Computed values

| Formula | Symmetry | Theory | Result |
|---|---|---|---|
| ThO(CN2) | Cmcm | r²SCAN | mass per unit volume 7.32 g cm⁻³; cohesive energy E_c 6.89 eV atom⁻¹ |
| AgAuBr4 | Ibam | r2SCAN+rVV10 | volume 29.7 A^3/atom |
| K2TaNbO6 | R3m | r2SCAN+rVV10 | heat of formation -2.90 eV atom⁻¹ |
| Rb3LuGe3O9 | P1 | r²SCAN | volume 17.0 A^3/atom |